α-cristobalite SiO2(101) surface with 4.9 single silanol groups per nm², band of the antisymmetric Ru-C stretch of CH bonded to two C and Ru (mixed with the skeletal bend at CH bonded to two C and Ru; one mode per cell) at the reacting site before the step O-Ru(C5H5)* + HCOOH → O-Ru(O2CH)* + CpH (earlier: RuCp2 binds at O-H and loses Cp as CpH), in-plane cell area of 1.6 nm²; PBEsol; mean length of the stretching bonds: 2.078 Å